Computed values

Calculations on (O2)Zn2F6 (P2/c, No. 13) with r²SCAN+rVV10 yield a m(Zn) of 0.17 μ_B and a m(O) of -0.32 μ_B.

With r²SCAN, we obtain for wurtz-stannite Ag2CdSiS4 a sulfur 3p band centre (filled states only, valence band top at zero) of -3.22 eV.

With r²SCAN, we obtain for Zr3Pd2Pt (P2_1/m, No. 11) a bare Drude plasma energy of 2.60 eV, a smallest principal Drude plasma energy ħω_p of 2.36 eV, a lowest plasmon excitation energy of 14.27 eV, a LSPR quality factor −ε′/ε″ (λ = 633 nm) of 0.12, a solar absorptance at zero transmittance of 44 % and a luminous transmittance T_lum for a 10 nm thin film of 28 %.

With r²SCAN+rVV10 shifted to the HSE06 gap, we obtain for Cs2Na2TiTe4 (C222, No. 21) a calculated excess of the optical onset over the energy gap of 0.22 eV, a photon energy hν at the 10 per micron onset of direct absorption of 2.66 eV, an α at 589 nm (direct transitions only) of 0.00 per μm and an ideal solar conversion efficiency of a 0.5 micron thick PV cell without phonon-assisted absorption of 16.1 %.

Calculations on C17H15IO2S (P-1, No. 2) with r²SCAN+rVV10 yield an electron effective mass at 11° from the normal to the ac plane of 4.3 m_0, an effective mass m_n* for electrons 8° away from the a axis of 7.7 m_0 and a m_e* (5° from c*) of 22 m_0.

Calculations on SrNiZn2Ga (Imm2) with r²SCAN yield a Sr 4d partial density of states at the Fermi level per eV per Sr atom of 0.42, a Ni 3d partial density of states at the Fermi level per eV per Ni atom of 0.63, a Zn 3d partial density of states at the Fermi level per eV per Zn atom of 0.010, a Ga 4s partial density of states at the Fermi level per eV per Ga atom of 0.052 and a Ga 4p partial density of states at the Fermi level per eV per Ga atom of 0.55.

With r²SCAN, we obtain for TaVFe2 (P4/mmm, No. 123) an average interband dielectric loss factor ε″ over the 800–2500 nm band of 47.

With r²SCAN, we obtain for Y3ScIn12 (P4/mmm) an interband ε_2 at 3 eV of 11 and an interband ε_2 at 5 eV of 7.2.